Computed values

* MoTi4B2HSe (space group No. 140): DFT (PBEsol) bulk modulus 197 GPa